Computed values

When Au₂GaSn₈ (space group C2/m) is calculated with r2SCAN, the states at the Fermi level per eV per atom of its element (Au 5d) is 0.090, the states at the Fermi level per eV per atom of its element (Ga 4s) is 0.077, the states at the Fermi level per eV per atom of its element (Ga 4p) is 0.19, the states at the Fermi level per eV per atom of its element (Sn 5s) is 0.079 and the states at the Fermi level per eV per atom of its element (Sn 5p) is 0.38.
When K₄CaCe₃S₈ (space group R3̄m) is calculated with r2SCAN+rVV10, the states at the Fermi level per eV per atom of its element (Ca 3d) is 0.022, the states at the Fermi level per eV per atom of its element (Ce 5d) is 0.045, the states at the Fermi level per eV per atom of its element (Ce 4f) is 4.45 and the states at the Fermi level per eV per atom of its element (S 3p) is 0.057.
When Ca7Tl2PbN2 (space group Cmmm) is calculated with r2SCAN, the states at the Fermi level per eV per atom of its element (Ca 3d) is 0.24, the states at the Fermi level per eV per atom of its element (Tl 6s) is 0.018, the states at the Fermi level per eV per atom of its element (Tl 6p) is 0.81, the states at the Fermi level per eV per atom of its element (Pb 6s) is 0.004, the states at the Fermi level per eV per atom of its element (Pb 6p) is 1.05 and the states at the Fermi level per eV per atom of its element (N 2p) is 0.089.
We ran r2SCAN on Y₂ScRhGa₃Sn₂ (space group Amm2) and found that its states at the Fermi level per eV per atom of its element (Sn 5p) is 0.14.